Calculated properties

Formula, System, Functional, Remark, Result
the transition state of the gas-phase silylation MoO2Br2 + SiHCl3 → MoO2(SiCl3)Br + HBr, singlet path, ωB97X-D3(BJ), -, abs(ν_imag) 386 1/cm; additional inter-reactant Mo–H bond distance 2.09 angstrom; Mayer bond order (MBO) of the additional Mo–H bond linking the reactants 0.15; Hirshfeld partial charge summed over the first reactant's atoms -0.02 e
the transition state of the gas-phase reaction HfI4 + cyclo[CH2SiH2CH2SiH2] → Hf(CH2SiH2CH2SiH2I)I3, singlet path; second reactant: a molecular model of a carbosilane ring of two Si; surface modeled: a low-k organosilicate, ωB97X-D3(BJ), "another of the model's groups binds in the highest saddle, which may lie too low", abs(ν_imag) 155 1/cm; additional inter-reactant Hf–Si bond distance 2.82 angstrom; Mayer bond order (MBO) of the additional Hf–Si bond linking the reactants 0.31; additional inter-reactant Hf–H bond distance 2.14 angstrom; Mayer bond order (MBO) of the additional Hf–H bond linking the reactants 0.23; Hirshfeld partial charge summed over the first reactant's atoms -0.08 e
transition state of the gas-phase reaction Ti(N(CH3)2)4 + C6H5OH → Ti(OC6H5)(N(CH3)2)3 + HN(CH3)2, "singlet path; second reactant: a molecular model of a phenolic hydroxyl; surface modeled: an oxidised carbon mask, or a resist", ωB97X-D3(BJ), -, abs(ν_imag) 444 1/cm; Hirshfeld partial charge summed over the first reactant's atoms 0.07 e
the transition state of the gas-phase ligand exchange Ga(CH3)3 + SiH2Cl2 → Ga(CH3)2Cl + SiH2ClCH3, singlet path, ωB97X-D3(BJ), -, abs(ν_imag) 161 1/cm; additional inter-reactant Ga–Si bond distance 2.84 angstrom; Mayer bond order (MBO) of the additional Ga–Si bond linking the reactants 0.12; Hirshfeld partial charge summed over the first reactant's atoms 0.17 e
saddle point for the gas-phase WCl6 + AlH3 → WHCl5 + AlH2Cl ligand-exchange reaction, on the singlet potential energy surface, ωB97X-D3(BJ), -, abs(ν_imag) 170 1/cm; Hirshfeld partial charge summed over the first reactant's atoms 0.28 e
saddle point for the gas-phase TiBr4 + Al(C2H5)3 → Ti(C2H5)Br3 + Al(C2H5)2Br ligand-exchange reaction, "singlet PES, step 1/2", ωB97X-D3(BJ), -, abs(ν_imag) 65 1/cm; Hirshfeld partial charge summed over the first reactant's atoms 0.21 e
transition state of the gas-phase reaction HfCpCl3 + C6H5OH → Hf(OC6H5)Cl3 + CpH, "singlet path; second reactant: a molecular model of a phenolic hydroxyl; surface modeled: an oxidised carbon mask, or a resist", ωB97X-D3(BJ), -, abs(ν_imag) 1109 1/cm; Hirshfeld partial charge summed over the first reactant's atoms 0.01 e
transition structure for the gas-phase conversion of SiCl(CH3)3 and Si(O)(OSiH3)3 into SiCl(CH2)(CH3)2 and Si(OH)(OSiH3)3, "doublet path; second reactant: a molecular model of a non-bridging oxygen, which is an Si-O radical; surface modeled: silica", ωB97X-D3(BJ), -, abs(ν_imag) 563 1/cm; Hirshfeld partial charge summed over the first reactant's atoms 0.19 e; net spin population on the first reactant fragment 0.33
transition state for gas-phase oxidative addition of SiH2Cl2 to Rh(CH2CHCH2)(CO)2 to give RhH(CH2CHCH2)(SiHCl2)(CO)2, on the singlet potential energy surface, ωB97X-D3(BJ), -, abs(ν_imag) 45 1/cm; Hirshfeld partial charge summed over the first reactant's atoms 0.20 e
transition state of the gas-phase silylation MoO2(acac)2 + Si2H6 → MoO2(SiH3)(acac) + SiH3OC(CH3)(CHC(CH3)(O)), singlet path; acac: acetylacetonate, ωB97X-D3(BJ), -, abs(ν_imag) 131 1/cm; additional inter-reactant Mo–H bond distance 1.87 angstrom; Mayer bond order (MBO) of the additional Mo–H bond linking the reactants 0.41; Hirshfeld partial charge summed over the first reactant's atoms 0.08 e
saddle point for the gas-phase Zn(C2H5)2 + Si2H6 → ZnH(C2H5) + CH3CH2SiH2SiH3 ligand-exchange reaction, on the singlet potential energy surface, ωB97X-D3(BJ), -, abs(ν_imag) 354 1/cm; additional inter-reactant Zn–Si bond distance 2.45 angstrom; Mayer bond order (MBO) of the additional Zn–Si bond linking the reactants 0.36; Hirshfeld partial charge summed over the first reactant's atoms 0.11 e
transition structure for the gas-phase conversion of H2O and SiH(OSiH3)3 into H2 and Si(OH)(OSiH3)3, singlet path; second reactant: a molecular model of a hydride; surface modeled: silica, ωB97X-D3(BJ), -, abs(ν_imag) 1218 1/cm; additional inter-reactant H–Si bond distance 1.90 angstrom; Mayer bond order (MBO) of the additional H–Si bond linking the reactants 0.16; Hirshfeld partial charge summed over the first reactant's atoms 0.17 e
TiBr4 + HI → TiBr3I + HBr protolysis transition state in the gas phase, on the singlet potential energy surface, ωB97X-D3(BJ), -, abs(ν_imag) 549 1/cm; Hirshfeld partial charge summed over the first reactant's atoms -0.07 e
transition state of the gas-phase protolysis MoH2Cp2 + HCl → MoHCp2Cl + H2, on the singlet potential energy surface, ωB97X-D3(BJ), -, abs(ν_imag) 626 1/cm; additional inter-reactant Mo–H bond distance 2.39 angstrom; Mayer bond order (MBO) of the additional Mo–H bond linking the reactants 0.16; Hirshfeld partial charge summed over the first reactant's atoms 0.56 e
saddle point for the gas-phase Si(CH3)4 + Zn(C2H5)2 → Si(CH2CH3)(CH3)3 + Zn(C2H5)(CH3) ligand-exchange reaction, on the singlet potential energy surface, ωB97X-D3(BJ), -, abs(ν_imag) 253 1/cm; additional inter-reactant Si–Zn bond distance 2.48 angstrom; Mayer bond order (MBO) of the additional Si–Zn bond linking the reactants 0.27; Hirshfeld partial charge summed over the first reactant's atoms -0.09 e
transition state for gas-phase oxidative addition of CH4 to RhCl(CO) to give RhH(CH3)Cl(CO), via the spin-triplet route, ωB97X-D3(BJ), -, abs(ν_imag) 217 1/cm; Hirshfeld partial charge summed over the first reactant's atoms 0.06 e; net spin population on the first reactant fragment 1.75